Calculated properties

[r2SCAN on r2SCAN+rVV10 geometries] hydroxylated (-111) surface of monoclinic ZrO2 with 4.5 bridging OH groups per nm², Zr atom (bonded to 3 N and 2 C, and to 2 O of the surface) of intact adsorbed ZrCp(NMe2)3, coverage 0.75 × 10¹⁴ cm⁻² (remark: partly dissociated, with a bond stretched by over 18%; a bond of the surface opens): Zr Bader charge (ground state) = 2.45 e, Q_Bader of Zr (final state, incl. core-hole charge) = 2.32 e, number of electrons gained by the adsorbate on core-hole formation from Bader analysis, which overestimates the charge transfer = 0.28